Simulation summary

Calculations on YScCl3 (C2/m, monoclinic) (gap: own, wavelength: 1550, thickness: 500) with r2SCAN+rVV10 with independent particles and r2SCAN+rVV10's gap, at 1550 nm yield a refractive index n at 1550 nm (below the direct band gap) of 3.27 and a birefringence at 1550 nm (if below the direct band gap) of 0.295.